Simulation summary

ωB97M-V/C-PCM//B3LYP-D4 run on the aqueous cleavage of the Si-N bond of Si(NHSiH3)(OH)2-NHSiH3 (a cluster model of silicon nitride) by HF with H3O⁺, 3 further explicit waters, etchant at 1 mol/L, its parts already together, associative path (remark: this method missed its lab check; rough, as its top isn't a saddle; ωB97M-V's Si-N barriers are far below those from measured etch rates) finished: ΔG‡(25 °C, largest rise from reactants or any earlier minimum) = 38.5 kJ mol⁻¹, log10(k_Eyring/s⁻¹) per bond at 25 °C with 1 mol/L pre-associated etchant = 6.1
r2SCAN-D4/SMD//B3LYP-D4 run on Si-C bond breaking by HF2⁻ in the water-solvated Si(OSiH3)(OH)2-CH3 cluster model of a low-permittivity organosilicate, 3 further explicit waters, etchant at 1 mol/L, associative path (remark: this method missed its lab check) finished: ΔG‡(25 °C, largest rise from reactants or any earlier minimum) = 140.3 kJ mol⁻¹, common logarithm of the transition-state theory (TST) rate per bond per second in 1 molar etchant at 25 °C = -11.8
PBE0-D3(BJ)/SMD//B3LYP-D4 run on Si-N bond-breaking reaction in wet etching of silicon nitride by aqueous H3PO4 plus H3O⁺ (cluster model Si(NHSiH3)2F-NHSiH3), 3 further explicit waters, etchant at 1 mol/L, its parts already together, associative path (remark: this method missed its lab check; ωB97M-V's Si-N barriers are far below those from measured etch rates) finished: ΔG‡(25 °C, largest rise from reactants or any earlier minimum) = 22.0 kJ mol⁻¹, log10(k_Eyring/s⁻¹) per bond at 25 °C with 1 mol/L pre-associated etchant = 8.9
DLPNO-CCSD(T)/CBS//B3LYP-D4 plus ωB97M-V/SMD solvation run on SiH2(NH2)–NHSiH3 + HF/H3O⁺ reaction in water (Si–N cleavage, cluster model of H-rich nitride or polysilazane), 3 further explicit waters, etchant at 1 mol/L, its parts already together, associative path (remark: this method missed its lab check; probably overstates the barrier, as another protonated group would leave first; ωB97M-V's Si-N barriers are far below those from measured etch rates) finished: ΔG‡(25 °C, largest rise from reactants or any earlier minimum) = 28.5 kJ mol⁻¹, log10(k_Eyring/s⁻¹) per bond at 25 °C with 1 mol/L pre-associated etchant = 7.8
ωB97M-V/SMD//B3LYP-D4 run on wet-etch step in which aqueous HF2⁻ breaks the Ga-N bond of the GaN cluster model Ga(OH)2(H2O)-NHGa(OH)2(H2O), 3 further explicit waters, etchant at 1 mol/L, a path on which the metal first binds the new group (remark: this method missed its lab check; the metal has fewer neighbors than in many solids, so may react far more easily than its film; the metal may hold too few waters; ωB97M-V's barriers on metals are below measured ones; forms with a further bridge, which can be much lower, were left out) finished: ΔG‡(25 °C, largest rise from reactants or any earlier minimum) = 62.8 kJ mol⁻¹, common logarithm of the transition-state theory (TST) rate per bond per second in 1 molar etchant at 25 °C = 1.8
r2SCAN-D4/SMD//B3LYP-D4 run on Si-O scission by HF with HCl (aqueous, SiO2 modeled as the cluster Si(OSiH3)(OH)2-OSiH3), 3 further explicit waters, etchant at 1 mol/L, its parts already together, associative path (remark: this method missed its lab check) finished: ΔG‡(25 °C, largest rise from reactants or any earlier minimum) = 57.3 kJ mol⁻¹, log10(k_Eyring/s⁻¹) per bond at 25 °C with 1 mol/L pre-associated etchant = 2.8
ωB97M-V/C-PCM//B3LYP-D4 run on the aqueous cleavage of the Si-O bond of Si(OH)-O at a bridgehead of the cage Si(OSiH2O)3SiH (a cluster model of SiO2) by HF, 3 further explicit waters, etchant at 1 mol/L, associative path (remark: this method missed its lab check) finished: ΔG‡(25 °C, largest rise from reactants or any earlier minimum) = 67.0 kJ mol⁻¹, common logarithm of the transition-state theory (TST) rate per bond per second in 1 molar etchant at 25 °C = 1.1
PBE0-D3(BJ)/SMD//B3LYP-D4 run on the aqueous cleavage of the Si-O bond of SiF3-OSO2OH (a cluster model of SiO2 in sulfuric acid) by F⁻, 3 further explicit waters, etchant at 1 mol/L, an alternative to the lowest path found, associative path (remark: this method missed its lab check) finished: ΔG‡(25 °C, largest rise from reactants or any earlier minimum) = 23.1 kJ mol⁻¹
r2SCAN-D4/SMD//B3LYP-D4 run on the aqueous cleavage of the Si-N bond of Si(NHSiH3)2F-NHSiH3 (a cluster model of silicon nitride) by water (helped by H2SO4), 3 further explicit waters, etchant at 1 mol/L, its parts already together, associative path (remark: this method missed its lab check; ωB97M-V's Si-N barriers are far below those from measured etch rates) finished: Gibbs free energy barrier at 25 °C (largest rise from the reactants or any preceding minimum, including off-path minima) = 60.4 kJ mol⁻¹, log10(k_Eyring/s⁻¹) per bond at 25 °C with 1 mol/L pre-associated etchant = 2.2
LC-ωPBE-D3(BJ)/SMD//B3LYP-D4 run on aqueous cleavage of the Ti-N bond of Ti(OH)3-NHTi(OH)3 (a cluster model of the oxidised surface of a nitride of Ti) by HF2⁻ with NH4⁺, 3 further explicit waters, etchant at 1 mol/L, its parts already together, a path on which the metal first binds the new group (remark: this method missed its lab check; the metal has fewer neighbors than in many solids, so may react far more easily than its film; the metal may hold too few waters; ωB97M-V's barriers on metals are below measured ones; forms with a further bridge, which can be much lower, were left out) finished: ΔG‡(25 °C, largest rise from reactants or any earlier minimum) = 25.9 kJ mol⁻¹, log10(k_Eyring/s⁻¹) per bond at 25 °C with 1 mol/L pre-associated etchant = 8.3
ωB97M-V/SMD//B3LYP-D4 run on the aqueous cleavage of the Si-O bond of Si(CH3)2(OH)-OSiH3 (a cluster model of a low-k organosilicate) by acid hydrolysis with H3O⁺, 3 further explicit waters, etchant at 1 mol/L, an alternative to the lowest path found, direct path with no adduct (remark: this method missed its lab check; probably too high, as the hydronium must stay beside the bond) finished: ΔG‡(25 °C, largest rise from reactants or any earlier minimum) = 100.6 kJ mol⁻¹
r2SCAN-D4/SMD//B3LYP-D4 run on aqueous PO(OH)2-OSi(OH)3 + H2O reaction (P–O cleavage, cluster model of phosphosilicate glass), 3 further explicit waters, in pure water, a second alternative to the lowest path found, dissociative path (remark: this method missed its lab check; rough, as a constrained structure stands in for a saddle) finished: ΔG‡(25 °C, largest rise from reactants or any earlier minimum) = 149.5 kJ mol⁻¹